DFT results

[r2SCAN + spin-orbit coupling] ZnSb2 in #14 (remark: The undoped crystal's own electrons and holes change the coefficient by 10 μV/K or more up to 10¹⁸ per cm³ at 600 K and up to 10¹⁹ at 900 K, and the second set's often at heavier doping and lower temperature too. Those values hang on the gap, and on giving electrons and holes the same relaxation time. r2SCAN usually makes a gap too narrow. HSE06 gives these bands a gap of 0.80 eV): σ3/τ (undoped, 300 K) = 2.3e-05 ×10¹⁸ per Ω m s, σ3/τ (undoped, 600 K) = 0.0090 ×10¹⁸ per Ω m s, σ3/τ (undoped, 900 K) = 0.085 ×10¹⁸ per Ω m s
[HSE06 + spin-orbit coupling] MgGa2Te4 in #82: σ/τ (undoped, 900 K) = 4.7e-05 ×10¹⁸ per Ω m s